DFT results

| Crystal | Symmetry | System | Method | Emission width at 300 K (electron capture at charge -2) [eV] |
|---|---|---|---|---|
| monoclinic CClLaN2 | P2_1/m | Va_La | r²SCAN with HSE06 band edges | 0.51 |